{"compound": "ScGe2SbSeS4", "space_group": "Cm", "method": "PET-OMat-S (machine-learned potential)", "remark": "doubtful: the cell and its end members may not have kept one structure", "alloy formation enthalpy from the Cm parent compounds ScGe2SbSe5 and ScGe2SbS5 [meV per atom]": 4.097}
{"compound": "Ge2SSbScSe4", "space_group": "No. 8", "method": "HSE12+SOC", "remark": "doubtful: the cell and its end members may not have kept one structure", "alloy formation enthalpy from the Cm parent compounds ScGe2SbSe5 and ScGe2SbS5 [meV per atom]": 1.074}